DFT results

[r²SCAN+rVV10] Pr3Rb3P4S16 (space group P-1) (remark: 4f levels left out): band-gap shift per unit pressure = -41.4 meV/GPa, calculated bandgap volume deformation potential α_V = 0.81 eV, calculated rate of change of the minimum vertical gap with the natural logarithm of volume = 0.83 eV, bulk modulus −V(∂P/∂V) = 19.5 GPa
[r²SCAN] MgGaO(BO3) (space group Pnma): band-gap shift per unit pressure = 42.0 meV/GPa, calculated bandgap volume deformation potential α_V = -6.78 eV, calculated rate of change of the minimum vertical gap with the natural logarithm of volume = -6.90 eV, bulk modulus −V(∂P/∂V) = 162 GPa
[r²SCAN+rVV10] C14H18Br2I2N2 (space group P-1): band-gap shift per unit pressure = -8.4 meV/GPa, calculated bandgap volume deformation potential α_V = 0.07 eV, calculated rate of change of the minimum vertical gap with the natural logarithm of volume = 0.12 eV, bulk modulus −V(∂P/∂V) = 8.7 GPa
[r²SCAN] Cr2GaNaO8 (space group C2/m): band-gap shift per unit pressure = 9.1 meV/GPa, calculated bandgap volume deformation potential α_V = -0.34 eV, calculated rate of change of the minimum vertical gap with the natural logarithm of volume = -0.08 eV, bulk modulus −V(∂P/∂V) = 37.1 GPa